DFT results

* LaAuSe2 in Pc: MS2 (remark: doubtful: it includes the strain energy of another functional's geometry) energy of formation -1.21 eV per atom
* Ba6MoW3O18 in R3: DFT-PBEsol energy of formation -2.75 eV per atom
* Sc5AsBi4 in Immm: DFT-PBEsol energy of formation -0.84 eV per atom
* PbMgF4 in Cmcm: PET-MAD-S 1.6 (machine-learned potential) energy of formation -3.21 eV per atom